First-principles data

Ga3PSb2 in P3m1, P = 3 GPa
functional: DFT-PBE
relative volume variation: -5.070 %

L10 NiFe in P4/mmm, at 3 GPa
functional: DFT-PBEsol
relative volume variation: -1.364 %

AlCu2Ag in R-3m, P = 4 GPa
functional: DFT-PBE
relative volume variation: -2.933 %

Sn3ZnO4 in P4mm, P = 3 GPa
functional: r²SCAN+rVV10
relative volume variation: -8.021 %

MoTiN2 in R-3m, P = 6 GPa
functional: DFT-PBE
relative volume variation: -1.878 %

CaBaOSe in P4/mmm, P = 3 GPa
functional: DFT-PBE
relative volume variation: -5.271 %

WMoS4 in P-6m2, at 1.5 GPa
functional: PBE+D3(BJ)
relative volume variation: -2.559 %

VNb2N3 in P-6m2, P = 16 GPa
functional: DFT (LDA)
relative volume variation: -4.072 %

CrTiN2 in R-3m, P = 1.5 GPa
functional: DFT-PBEsol
relative volume variation: -0.505 %

ordered K1.5Na0.5CrO4 in P-3m1, P = 6 GPa
functional: DFT-PBE
relative volume variation: -13.59 %

ZrMo3N4 in P-3m1, at 3 GPa
functional: DFT (r2SCAN)
relative volume variation: -0.914 %

NbLiNCl in P-6m2, P = 12 GPa
functional: DFT-PBEsol
relative volume variation: -11.82 %